Computed values

formula & symmetry & case & theory & remark & result \\
\hline
Rb2VF2Cl4 & C2/m & (110) surface, 22.4 Å film & r2SCAN+D3(BJ)-ATM & - & highest spin magnetic moment among all atomic sites 0.800 Bohr magnetons \\
SnGeSi & I-4m2 & - & r²SCAN & - & theoretical widest band gap in the vicinity of the Fermi level 0.442 eV; theoretical E_LUMO − E_HOMO 0.442 eV \\
FePtNi4 & P2/m & - & r²SCAN & - & V/N 12 Å³/atom \\
MnFeCo3PtNi2 & P2/m & - & r²SCAN & - & K_0 195 GPa \\
Ta2W3Mo2 & C2/m & - & PBEsol & - & K_0 278 GPa \\
Ti5Pt4Pd & P4/mmm & - & EAM (force field) & - & wavenumber of the lowest-lying optical phonon at the Brillouin zone centre (negative if imaginary) 33.60 cm-1 \\
YCoGe & P4/nmm & - & HSE06 & - & electronic density of states near the Fermi level (within about 0.4 eV) 0.306 states/eV per atom \\
SrLaAgIn(110) surface & F-43m & thickness t = 11.0 Å & HSEsol+SOC & - & work function Φ 3.0 eV \\
In5Al2Sb7 & Cm & Ga substituting for Al (GaAl) (site 1 of 2), substitution level 1/6 & HSE06 & doubtful: it includes the strain energy of another functional's geometry & substitution energy 0.1 eV \\
SrLaPt2As2 & P-3m1 & - & r2SCAN+SOC & doubtful: it includes the strain energy of another functional's geometry & formation energy per atom -1.3 eV/atom \\
enargite-type Cu3SbS4 & - & Hf substituting for Sb (HfSb), substitution level 1/4 & r2SCAN+SOC & doubtful: it includes the strain energy of another functional's geometry & substitution energy -4.0 eV \\
Zr4CSb2As & - & (11-20)-oriented slab, about 7 Å thick, with bismuth in place of the outermost antimony & r²SCAN & - & work function Φ 4.1 eV \\